{"compound": "In2Ga3P5", "space_group": "R3m", "method": "GGA-PBEsol", "formation energy [eV/atom]": -0.3}
{"compound": "W8AlC3", "space_group": "P422", "method": "HSE", "formation energy [eV/atom]": 0.4}
{"compound": "tetragonal PtLaGeN", "space_group": "P4/nmm, No. 129", "method": "GGA-PBEsol", "formation energy [eV/atom]": -1.0}
{"compound": "rhombohedral FeV3O6", "space_group": "R3, No. 146", "method": "GGA-PBEsol", "remark": "doubtful: it relaxed to a cell whose proportions differ from the given one's by over 8%", "formation energy [eV/atom]": -2.1}
{"compound": "tetragonal AlHfSc2C", "space_group": "P4/mmm, No. 123", "method": "rev-vdW-DF2", "remark": "doubtful: it includes the strain energy of another functional's geometry", "formation energy [eV/atom]": -0.7}
{"compound": "tetragonal AuLaBaO4", "space_group": "I4mm, No. 107", "method": "HSE", "formation energy [eV/atom]": -1.9}
{"compound": "cubic AlLiCs2Cl6", "space_group": "Fm-3m, No. 225", "method": "SCAN", "remark": "doubtful: it includes the strain energy of another functional's geometry", "formation energy [eV/atom]": -2.1}
{"compound": "orthorhombic Zn2Pt2AgLa", "space_group": "Cccm, No. 66", "method": "r2SCAN+SOC", "formation energy [eV/atom]": -0.7}